First-principles data

Within harmonic transition-state theory on r2SCAN+rVV10//rev-vdW-DF2, the reaction WO(C2H5)F3* → WOF3* + C2H5* on W(110) (remark: the same calculation in rev-vdW-DF2 missed its lab check on barriers) is found to have a lg(k_fwd/s⁻¹) at 200 °C of 6.5, a lg(k_fwd/s⁻¹) at 300 °C of 7.7, a lg(k_fwd/s⁻¹) at 400 °C of 8.6 and a log10 of the backward rate constant in site⁻¹ s⁻¹ at 300 °C and unit coverages of -1.7.
Within harmonic transition-state theory on rev-vdW-DF2, the reaction Ir(MeCp)(cod)* + O* → Ir(cod)* + cyclo[C(CH3)CH(O)CHCHCH]* on Ir(100) (cod: 1,5-cyclooctadiene) (remark: this method missed its lab check on barriers; the path may rise further; only an estimate, as no saddle converged) is found to have a log10(k_f/s⁻¹) at 200 °C, per site at unit coverages of 13.0, a log10(k_f/s⁻¹) at 300 °C, per site at unit coverages of 13.0, a log10(k_f/s⁻¹) at 400 °C, per site at unit coverages of 12.9 and a log10 of the backward rate constant in site⁻¹ s⁻¹ at 300 °C and unit coverages of -14.5.
Within harmonic transition-state theory on r2SCAN+rVV10//rev-vdW-DF2, Ta(NH)I4* → Ta(HI)NI3* on the N-terminated ε-TaN(10-11) surface (remark: the same calculation in rev-vdW-DF2 missed its lab check on barriers; the path's real top is probably higher; probably too high; only an estimate, as no saddle converged) is found to have a lg(k_fwd/s⁻¹) at 200 °C of -2.3, a lg(k_fwd/s⁻¹) at 300 °C of 0.7, a lg(k_fwd/s⁻¹) at 400 °C of 2.8 and a log10 of the reverse rate constant in s⁻¹ at 300 °C of 11.0.
Within harmonic transition-state theory on r2SCAN+rVV10//rev-vdW-DF2, the reaction Al(CH2CHCH2)Cl* → Al(CH2CHCH2)* + Cl* on Al-terminated NiAl(100) (remark: the same calculation in rev-vdW-DF2 missed its lab check on barriers) is found to have a lg(k_fwd/s⁻¹) at 200 °C of 8.7, a lg(k_fwd/s⁻¹) at 300 °C of 9.4, a lg(k_fwd/s⁻¹) at 400 °C of 9.9 and a log10 of the backward rate constant in site⁻¹ s⁻¹ at 300 °C and unit coverages of 7.5.
Within harmonic transition-state theory on rev-vdW-DF2, the reaction (MeCp)* → cyclo[C(CH2)CHCHCHCH]* + H* on Hf/N-terminated HfN(100) (remark: this method missed its lab check on barriers) is found to have a lg(k_fwd/s⁻¹) at 200 °C of 2.0, a lg(k_fwd/s⁻¹) at 300 °C of 3.8, a lg(k_fwd/s⁻¹) at 400 °C of 5.0 and a log10 of the backward rate constant in site⁻¹ s⁻¹ at 300 °C and unit coverages of 0.1.
SiHCl3* dissociation into SiHCl2* and Cl* on the Si-terminated (112) surface of tetragonal MoSi2 with 14.5 preadsorbed F atoms per nm² (lateral cell area: 1.24 nm²) was studied in harmonic transition-state theory on RPBE//rev-vdW-DF2 (remark: the surface itself rearranges; the layer has a lower arrangement that the search missed; the layer rearranges into a higher form than its reference, and a lower one may exist; may include a further rebuilding of the surface; the reactant is unbound in this method, so this means little), where its lg(k_fwd/s⁻¹) at 200 °C equals -32.0, its lg(k_fwd/s⁻¹) at 300 °C equals -24.4 and its lg(k_fwd/s⁻¹) at 400 °C equals -19.0.
the reaction Ru(hfac)2(CO)2* → Ru(hfac)(CO)2* + hfac* on Ru(0001) precovered with 5.0 O per nm² (1.59 nm² cell, hfac: hexafluoroacetylacetonate) was studied in harmonic transition-state theory on optB88-vdW//rev-vdW-DF2 (remark: the same calculation in rev-vdW-DF2 missed its lab check on clean surfaces' barriers; the barrier may be too high, as the path starts above the reactants' lowest state; DFT didn't follow the whole path; may be too fast, as any rise to the separated fragments isn't counted), where its lg(k_fwd/s⁻¹) at 200 °C equals 1.6, its lg(k_fwd/s⁻¹) at 300 °C equals 3.7 and its lg(k_fwd/s⁻¹) at 400 °C equals 5.2.
Within harmonic transition-state theory on RPBE//rev-vdW-DF2, the Si2H6* → 2 SiH3* step on Mo(321) bearing an adlayer of 3.6 N(CH3)2/nm² (lateral cell area: 1.11 nm²) (remark: an adsorbed state may be short-lived; only a state on top of the layer, and a chemisorbed one may have been missed; it may split as it lands; the layer rearranges into a higher form than its reference, and a lower one may exist; getting through the layer probably has a higher barrier; only an estimate, as no saddle converged; the reactant is unbound in this method, so this means little) is found to have a lg(k_fwd/s⁻¹) at 200 °C of -6.8, a lg(k_fwd/s⁻¹) at 300 °C of -3.9 and a lg(k_fwd/s⁻¹) at 400 °C of -1.8.
Within harmonic transition-state theory on RPBE//rev-vdW-DF2, the reaction cyclo[CCHCHCHCH]* → CHCHCHCHC* on Si-terminated HfSi(210) (axes b < c < a) (remark: a much lower path may exist) is found to have a lg(k_fwd/s⁻¹) at 200 °C of -6.1, a lg(k_fwd/s⁻¹) at 300 °C of -2.7, a lg(k_fwd/s⁻¹) at 400 °C of -0.3 and a log10 of the reverse rate constant in s⁻¹ at 300 °C of 0.9.
the reaction AlH3(N(CH3)3)* → AlH2(N(CH3)3)* + H* on Al-terminated RuAl(100) precovered with 5.6 Cl per nm² (lateral cell area: 1.07 nm²) was studied in harmonic transition-state theory on r2SCAN+rVV10//rev-vdW-DF2 (remark: the same calculation in rev-vdW-DF2 missed its lab check on clean surfaces' barriers; the search may have missed a lower arrangement of the layer; may be too fast, as any rise to the separated fragments isn't counted), where its lg(k_fwd/s⁻¹) at 200 °C equals 7.8, its lg(k_fwd/s⁻¹) at 300 °C equals 8.7 and its lg(k_fwd/s⁻¹) at 400 °C equals 9.3.
the elementary step MoF5* → MoF4* + F* on the Si-terminated (110) surface of Mo3Si at a preadsorbed Si coverage of 17.7 nm⁻² (lateral cell area: 1.35 nm²) was studied in harmonic transition-state theory on rev-vdW-DF2 (remark: this method missed its lab check on clean surfaces' barriers; the surface itself rearranges; the barrier may be too high, as the path starts above the reactants' lowest state; the search may have missed a lower arrangement of the layer; the barrier may be too low, as DFT didn't follow the whole path), where its lg(k_fwd/s⁻¹) at 200 °C equals 8.7, its lg(k_fwd/s⁻¹) at 300 °C equals 9.5, its lg(k_fwd/s⁻¹) at 400 °C equals 10.0 and its log10 of the backward rate constant in site⁻¹ s⁻¹ at 300 °C and unit coverages equals 3.6.
dissociation of adsorbed Al(C2H5)2Br into Al(C2H5)2* and Br* on Al-terminated ZrAl3(110) (D0₂₃ structure) was studied in harmonic transition-state theory on optB88-vdW//rev-vdW-DF2 (remark: the same calculation in rev-vdW-DF2 missed its lab check on barriers; a reactant or product has no intact minimum), where its lg(k_fwd/s⁻¹) at 200 °C equals 11.4, its lg(k_fwd/s⁻¹) at 300 °C equals 11.5, its lg(k_fwd/s⁻¹) at 400 °C equals 11.6 and its log10 of the reaction probability per gas-surface collision at 300 °C equals 0.0.